First-principles data

Task: estimate the r2SCAN meta-GGA result for N_i at the Σ5 (310)[001] STGB of CsCl-type RuAl (one solute atom per 0.84 nm²) (remark: not checked against measurements).
Answer: E_seg at the most stable site, relative to a bulk RuAl interstitial site (negative = bound) -0.66 eV